Simulation summary

formula & case & functional & net atomic charge of the most negative donor atom from IAO population analysis [e] & partial charge on the most positive H atom from intrinsic atomic orbital analysis [e] \\
\hline
C$_6$H$_{14}$NO$_4$ monocation in an aqueous medium & singlet, protonated at alcohol O ×2, amine N and carboxyl O; ligand, in any protonation state: bicinate & ωB97M-V/SMD//B3LYP-D4 with no outer waters & -0.64 & 0.439 \\